Simulation summary

1. zinc-blende AlAs, H–vacancy complex ($\mathrm{H_{i}}$–$\mathrm{V_{Al}}$), charge 0, C3v symmetry, local vibrational mode: the highest of 2, mainly a stretch of As-H: r²SCAN (remark: the ground state's spin is unsure) isotope shift of the harmonic wavenumber (D in place of the defect's H) -639.4 cm-1, harmonic H/D wavenumber ratio (D in place of the defect's H) 1.405
2. 4H-SiC, Mg–Ga complex (MgSi–GaSi), 4H polytype, charge 0, Cs symmetry, local vibrational mode: the 2nd highest of 3, mostly of atoms other than the defect's Mg, in a phonon gap: r²SCAN (remark: its lab check passed, but had no case like this) isotope shift of the harmonic wavenumber (²⁶Mg in place of ²⁴Mg at the defect's Mg) -0.6 cm-1
3. wurtzite GaN, F–P complex ($\mathrm{F_{i}}$–$\mathrm{P_{N}}$), charge +3, C1 symmetry, local vibrational mode: the 4th highest of 5, mainly a stretch of Ga-F, in a phonon gap: r²SCAN (remark: its lab check passed, but had no case like this; the structure may be metastable in r2SCAN) isotope shift of the harmonic wavenumber (¹⁵N in place of ¹⁴N at an N 1.71 Å from the defect's P) -2.5 cm-1
4. monoclinic ZrO$_2$ [P2$_1$/c, No. 14], O–Si complex ($\mathrm{O_{i}}$–$\mathrm{Si_{Zr}}$), charge -2, at a 3-fold site of O, C1 symmetry, local vibrational mode: the highest of 3, mainly a stretch of O-Si: r²SCAN (remark: its lab check passed, but had no case like this) isotope shift of the harmonic wavenumber (³⁰Si in place of ²⁸Si at the defect's Si) -5.7 cm-1, isotope shift of the harmonic wavenumber (¹⁸O in place of ¹⁶O at an O 1.63 Å from the defect's Si) -32.7 cm-1
5. HfO$_2$ [Pca2$_1$, No. 29], O–Ti complex ($\mathrm{O_{i}}$–$\mathrm{Ti_{Hf}}$), charge +2, at a 3-fold site of O, C1 symmetry, local vibrational mode: the highest of 2, mainly a stretch of O-O: r²SCAN (remark: its lab check passed, but had no case like this) isotope shift of the harmonic wavenumber (¹⁸O in place of ¹⁶O at both of the defect's O) -25.8 cm-1, isotope shift of the harmonic wavenumber (¹⁸O in place of ¹⁶O at an O 1.46 Å from the defect's O) -23.1 cm-1